* B_C + H near the 4H-SiC/SiO2 interface (polar faces), 6.4 Å into the 4H-SiC from interface 1, the Si face, (0001), of 4H-SiC against SiO2: HISS (remark: one site in one model; a metastable level in HSE06; the passivant doesn't stay bonded at the defect; the same calculation in HSE06 missed its lab check) thermodynamic transition level ε(-1/-2) relative to the 4H-SiC valence band maximum 2.39 eV